When the band of the C-C stretch of CH3 bonded to C (mixed with the rock of CH3 bonded to C; the 2nd highest in wavenumber of 3 such; one mode per cell) at the reacting site after the step O-H* + Mo(NtBu)2(NMe2)2 → O-Mo(NtBu)2(NMe2)* + HNMe2 on hydroxylated α-cristobalite SiO2(101) (single silanols, 4.9 OH/nm²) (1.6 nm² supercell) is calculated with r2SCAN+rVV10 (remark: the product may have lower forms), the average length of the stretching bonds is 1.533 Å, the bond-projected interatomic force constant in Cartesian coordinates is 15.8 eV/Å² and the contribution of the assigned motion to the band is 47 %.